Calculated properties

* gaseous HfH(NMe2), name: (dimethylamido)hydridohafnium: binary-encounter-Bethe (BEB) theory on Hartree-Fock orbitals with an ωB97M-V threshold (remark: not checked against measurements; Hartree-Fock's electronic state may differ from DFT's; the spin-orbit correction may lower a closed shell slightly too much) total EI cross section (8 eV) 0.754 Å², total EI cross section (10 eV) 1.74 Å², total EI cross section (12 eV) 2.86 Å², total EI cross section (15 eV) 4.57 Å², total EI cross section (20 eV) 7.39 Å², total EI cross section (30 eV) 11.0 Å²
* dissociative (e,2e) ionization of gas-phase TiF(NH₃) to NH₃⁺ and neutral TiF: ωB97M-V//ωB97X-D3(BJ) (remark: not checked against measurements; a ground state's spin is unsure) thermodynamic threshold energy at 0 K 10.98 eV
* aluminum–gold neutral-atom pair in isolation, lowest-lying state found, unrestricted orbitals: scalar-relativistic r2SCAN net number of unpaired electrons at 0.25 Å 2, net number of unpaired electrons at 0.3 Å 2, net number of unpaired electrons at 0.35 Å 2, net number of unpaired electrons at 0.4 Å 2, net number of unpaired electrons at 0.45 Å 2, net number of unpaired electrons at 0.5 Å 2
* the reaction Al(CH3)* + H* → Al* + CH4* on Rh(111): harmonic transition-state theory on rev-vdW-DF2 (remark: this method missed its lab check on barriers) log₁₀(k_1/s⁻¹), forward step, per site with θ = 1 for each adsorbed reactant, T = 200 °C -4.5, log₁₀(k_1/s⁻¹), forward step, per site with θ = 1 for each adsorbed reactant, T = 300 °C -1.5, log₁₀(k_1/s⁻¹), forward step, per site with θ = 1 for each adsorbed reactant, T = 400 °C 0.6, 300 °C reverse rate constant per site at unit coverages, log10(k/s⁻¹) 2.9
* the reaction Ru(acac)2(CO)2(g) + SiH3N(CH3)2(g) → RuSi(s) + 4/5 CH2CCCCH2(g) + CH3NCH2(g) + 2 CH3CHO(g) + 4 CO(g) + 17/5 H2(g), acac: acetylacetonate: r2SCAN+rVV10//rev-vdW-DF2 (remark: this method missed its lab check, putting depositions too far uphill) electronic reaction energy ΔE_r 10.06 eV, Gibbs free energy change at 200 °C for gaseous reactants and products each at 1 bar 2.41 eV, Gibbs free energy change at 300 °C for gaseous reactants and products each at 1 bar 1.04 eV, Gibbs free energy change at 400 °C for gaseous reactants and products each at 1 bar -0.33 eV
* Mn_Ru substitution at the Σ3 (112)[11̄0] STGB in CsCl-type RuAl, solute coverage 4.59 atoms/nm²: r²SCAN (remark: the solute changed the boundary's structure) minimum Mn-Ru distance 2.54 angstrom, minimum Mn-Al distance 2.57 angstrom, Q_Bader of solute Mn 0.29 e, increase in normal expansion over the pure, solute-free grain boundary 0.00 angstrom, Mn impurity moment 3.41 Bohr magnetons
* (0001) plane of graphite, one impact of a neutral 14 eV Ar atom, incidence angle 45° from the surface normal, impact parameters 1.90 and 0.92 Å to two top-layer C atoms, slab at 0 K: r2SCAN molecular dynamics (remark: not checked against measurements; one trajectory, not a mean) kinetic energy retained by the reflected argon 6.08 eV, percentage of initial kinetic energy retained by the reflected argon 43.4 %, Ar reflection angle (from the surface normal) 58 deg, scattering angle of reflected Ar relative to the incident direction 77 deg
* nitrogen incorporated in place of oxygen in an amorphous oxide of In, Ga and Zn in the atomic ratio 4:1:1, replacing O that was bonded to In at 2.12, 2.15, 2.17 and 2.20 Å, Fermi energy at the conduction band edge, with respect to ½N₂ and ½O₂: HSE (remark: a learned potential made the glass; not checked against measurements, and a related check on crystals missed; a single hole may be bound too weakly; one site in one model) ΔE_f (charge 0) 5.11 eV
* amorphous Si₃N₄ with 4.3×10¹⁴ cm⁻² NH₂ and 4.3×10¹⁴ cm⁻² NH, MoO2Cl2 adsorbed on a full inhibitor layer of 1,2,4-triazole (bound by triazole + NH2* → C2H2N3* + NH3; 3.4 per nm²), surface cell area 1.16 nm²: rev-vdW-DF2//r2SCAN+rVV10 (remark: not checked against measurements; one patch of a glass that a learned potential made; the slab has a lower form) adsorption energy for molecular (undissociated) adsorption, negative if favorable -1.09 eV
* gaseous SeMe(NHMe), name: methyl(methylamido)selenium: r2SCAN-D4//ωB97X-D3(BJ) (remark: not checked against measurements; the ion is at best metastable) adiabatic electron affinity EA_ad (anion fragments into a weakly bound complex) 0.11 eV, negative-ion vertical detachment energy (ion made up of loosely held fragments) 2.13 eV
* Ge (Fd3̄m), struck Ge lattice atom, PKA coordinated by 4 Ge, 144-atom supercell, 0 K, recoil direction [-1 -0.52 -0.09], 43° from the direction to a bonded neighbor, impact parameter 1.2 Å with the Ge atom 3.8 Å ahead, single trajectory, PKA energy 17.2 eV: r2SCAN molecular dynamics PKA kinetic energy at t = 62.21 fs 1.94 eV, PKA kinetic energy at t = 87.85 fs 0.73 eV, PKA kinetic energy at t = 131.15 fs 0.18 eV, PKA kinetic energy at t = 198.65 fs 0.08 eV, PKA kinetic energy at t = 301.12 fs 0.79 eV, PKA kinetic energy at t = 447.12 fs 0.22 eV
* Sb:ZrO₂ in the antipolar Pbca phase, 12.5 cation% Sb, with compensating V_O on 3.12% of O sites, cell and ions relaxed to zero stress, single Zr₂₈Sb₄O₆₂ SQS cell: LDA (remark: not checked against measurements) computed E_g (counting any defect levels) 2.0 eV